First-principles data

According to PBEsol, the band of the antisymmetric deformation of CH3 bonded to Si (4 modes per cell) at the reacting site after the step O-H* + SiMe3(NEt2) → O-SiMe2(NEt2)* + CH4 on amorphous SiO2 surface model (OH coverage = 4.1 nm⁻²) (cell area 1.5 nm²) (remark: not checked against measurements; one small patch, and a learned potential made the glass; the product may have lower forms; rough, from few k-points) has an integrated IR absorption intensity per cell, summed over both in-plane polarisations of 10 km/mol.